DFT results

Formula  Space group  Functional  Volume [Å³ per atom]
MgZr3Ir2NiIn2  Amm2  DFT (PBEsol)  18.0